According to DFT (PBE), FeCo4Al3 in Im-3m has a computed band gap of 0.00 eV.